{"compound": "C3H3BrO2", "space_group": "Cmc21", "system": "at 2 GPa", "method": "PBEsol+D4", "remark": "doubtful", "electron band mass [m₀]": 2.51}
{"compound": "Pb2ScBiO6", "space_group": "#225", "method": "r2SCAN meta-GGA", "electron band mass [m₀]": 0.44}
{"compound": "scandium(III) oxide (Sc2O3)", "space_group": "#61", "system": "(100) plane strained biaxially by +2.4%", "method": "DFT (PBEsol)", "electron band mass [m₀]": 2.41}
{"compound": "SrGeS2", "space_group": "#123", "method": "DFT (PBEsol)", "electron band mass [m₀]": 0.15}
{"compound": "Zn2Cd6S7Se", "space_group": "#156", "method": "TASK", "electron band mass [m₀]": 0.21}
{"compound": "hafnium(IV) sulfide (HfS2)", "space_group": "#164", "system": "keeping the HfSe2 lattice", "method": "rev-vdW-DF2", "electron band mass [m₀]": 0.72}
{"compound": "C7H5P", "space_group": "Pc", "system": "+1% uniaxial strain along [010], other dimensions held", "method": "r2SCAN meta-GGA", "remark": "doubtful: the cell may not be fully relaxed", "electron band mass [m₀]": 2.34}
{"compound": "MgPb4S4Se", "space_group": "#160", "method": "TPSS", "electron band mass [m₀]": 0.25}
{"compound": "Al5CuSe6S2", "space_group": "#160", "method": "DFT (PBEsol)", "electron band mass [m₀]": 0.18}
{"compound": "Ca3BeN2O", "space_group": "P4/mmm", "method": "TM", "electron band mass [m₀]": 0.34}
{"compound": "Ba2SnTe3", "space_group": "C2/c", "method": "AM05", "electron band mass [m₀]": 0.29}
{"compound": "CsLiTeBr4Cl2", "space_group": "#5", "method": "HSE06 hybrid DFT", "electron band mass [m₀]": 1.51}
{"compound": "LuGaB2O6", "space_group": "#148", "system": "(0001) plane strained biaxially by -3%", "method": "DFT (PBEsol)", "electron band mass [m₀]": 0.58}
{"compound": "Ag3CuS2", "space_group": "#88", "method": "r2SCAN meta-GGA", "electron band mass [m₀]": 0.46}
{"compound": "HgMg2Zn2SeTe4", "space_group": "#8", "system": "(010) plane strained biaxially by +1%", "method": "DFT (PBEsol)", "remark": "doubtful: the gap is so narrow that the bands may be inverted", "electron band mass [m₀]": 0.06}
{"compound": "Pb6Mg4Se4TeS5", "space_group": "#6", "method": "r2SCAN meta-GGA", "electron band mass [m₀]": 0.33}
{"compound": "CuInC4N4", "space_group": "P-43m", "method": "DFT (PBEsol)", "electron band mass [m₀]": 2.14}
{"compound": "YLuCd2P2O2", "space_group": "#10", "method": "r2SCAN meta-GGA", "electron band mass [m₀]": 0.33}
{"compound": "LaI3", "system": "sheet", "method": "EV93", "remark": "doubtful", "electron band mass [m₀]": 4.52}
{"compound": "La2YAlO6", "space_group": "I4/m", "method": "r2SCAN meta-GGA", "electron band mass [m₀]": 0.77}
{"compound": "Ac2HfN2S2", "space_group": "#139", "method": "r²SCAN+SOC", "electron band mass [m₀]": 0.40}
{"compound": "MgCd2Zn3S6", "space_group": "#156", "system": "(11-20) plane strained biaxially by +2%, remaining dimensions unchanged", "method": "r2SCAN meta-GGA", "electron band mass [m₀]": 0.19}
{"compound": "aluminium sulphide (Al2S3)", "space_group": "#8", "method": "r2SCAN meta-GGA", "electron band mass [m₀]": 0.48}
{"compound": "LaRhH6", "space_group": "R-3m", "method": "vdW-DF3-opt1", "remark": "doubtful", "electron band mass [m₀]": 0.54}